Simulation summary

compound & space group & system & method & volume per atom [Å³ per atom] \\
\hline
Cu2In2STe3 & C2 & - & LDA & 26 \\
Ti$_3$Ta$_2$Zn & Cmmm & - & GGA-PBEsol & 16 \\
Li$_2$CaSnTe$_2$Se$_2$ & Fmm2 & - & GGA-PBEsol & 25 \\
Pt$_2$Au$_3$ & R$\bar{3}$m & -2% (0001) biaxial strain & MACE-MPA-0 (machine-learned potential) & 17 \\